crystal  symmetry  case  method  remark  result
PbGe$_{7}$SeTe$_{7}$  Cm  -1.5% [100] uniaxial strain  GGA-PBEsol  doubtful: the gap is so narrow that the bands may be inverted  effective mass of electrons 0.23 m_0
yttrium indium nitride (Y$_{3}$InN$_{2}$)  P6$_{3}$/mmc  -  revTPSS  -  density of states N(E) averaged over approximately E$_{F}$ ± 0.4 eV 0.384 states/eV per atom